DFT results

- Cs5CuAs2 (R-3m): DD-r2SCANH with spin-orbit coupling excess of the smallest direct bandgap over the fundamental bandgap at the DD-r2SCANH level 0.29 eV